First-principles data

When the recoil ejection of SiH2 from the surface of Si(111), with one H on each top Si atom, then modified (added H: 10.4 per nm²) (kick along the outward normal to the group SiH2 as a whole, which has 2 Si-Si bonds to the surface and whose Si lies 1.48 Å below the highest atom, 1.15 nm² cell at 0 K) is calculated with r2SCAN (remark: this method missed its lab check on differences between elements' cohesive energies), the frozen-atom removal energy (to take neutral SiH2 far away with every atom frozen) is 5.38 eV.